Simulation summary

Compound & Case & Functional & Remark & Base-10 logarithm of the uptake rate on W(110) relative to SiO$_{2}$ at 150 °C & Base-10 logarithm of the uptake rate on W(110) relative to SiO$_{2}$ at 250 °C \\
\hline
bare W(110) versus amorphous SiO2 with 4.1 OH per nm² & initial uptake of (cyclopentadienyl)trimethoxohafnium after the inhibitor (dimethylamino)trimethylsilane (100 Pa; a layer with a one-molecule gap in each cell wherever it stays), precursor at 10 Pa & transition-state theory on optB88-vdW//r2SCAN+rVV10 (no better than guessing on published processes) & r2SCAN+rVV10 missed its lab check on sticking probabilities; first steps on ideal surfaces, not a film's selectivity; one patch of a glass that a learned potential made; the slab has a lower form; this approach missed its lab check on selectivity; uptake on SiO2 is rough; uptake on W(110) may be too high & 0.1 & 1.4 \\